DFT results

Q: What does r2SCAN meta-GGA give for Ni3Ag2Co3 (P3m1)?
A: The net moment is 0.98 μB per atom.

Q: What does AM05 give for ordered Sn0.25Si0.75 (Cmcm)?
A: The density of states within about 0.2 eV of the Fermi level is 0.142 states/eV per atom.

Q: What does DFT-LDA give for Mo7Ge (Pm-3) (remark: doubtful: it includes the strain energy of another functional's geometry)?
A: The energy of formation is 0.02 eV per atom.

Task: estimate the MACE-MPA-0 (machine-learned potential) result for AlNiNb (F-43m).
Answer: longitudinal speed of sound in a polycrystal 6.103 km/s, transverse speed of sound in a polycrystal 3.191 km/s and elastic Debye temperature 420.9 K

Q: What does DFT (PBEsol) give for InHg2AgTe2Se2 (Fmm2)?
A: The bulk modulus is 47 GPa.

Task: estimate the PBEsol+D3 result for AlMg2 (P6_3/mmc).
Answer: density of states within about 0.2 eV of the Fermi level 0.418 states/eV per atom

Q: What does r2SCAN meta-GGA give for ordered In0.5Ga0.5As0.75Sb0.25 (P3m1)?
A: The lattice constant a is 4.228 Å, the lattice constant c is 14.05 Å, the density is 5.463 g/cm³, the mean distance to the nearest neighbour is 2.554 Å, the shortest distance from Sb to its first shell of neighbours is 2.734 Å and the longest distance from Sb to its first shell of neighbours is 2.820 Å.

Task: estimate the PET-OMat-S (machine-learned potential) result for LaTaN2Se (P4mm).
Answer: lowest optical phonon at the zone centre (negative if imaginary) 92.36 cm⁻¹, mean lattice thermal conductivity at 300 K 9.543 W/(m K), lattice thermal conductivity across the c axis at 300 K 12.54 W/(m K), lattice thermal conductivity along the c axis at 300 K 3.552 W/(m K) and mean lattice thermal conductivity at 300 K with a single isotope of each element 9.645 W/(m K)